DFT results

## CsScMnBr6 (P312), (11-20) surface, 3.4 Å film
CHGNet 0.3.0 (machine-learned potential) results
specific surface energy: 0.1 J/m^2

## Y3CuO6 (1 1 0) surface (P-1, triclinic), film thickness 11.5 Å
PBEsol+U results
remark: doubtful: it includes the strain energy of another functional's geometry
specific surface energy: 1.2 J/m^2